DFT results

Q: What does GGA-PBEsol give for the band of the C-C stretch of CH3 bonded to C (mixed with the rock of CH3 bonded to C; one mode per cell) at the reacting site after the step Ge-H* + Hf(NEtMe)4 → Ge-NEtMe* + HfH(NEtMe)3 on Ge(100)-(2×1), with one H on each dimer atom (1.3 nm² cell) (remark: the product may have lower forms)?
A: The d_avg of the bonds involved in the stretching mode is 1.520 Å.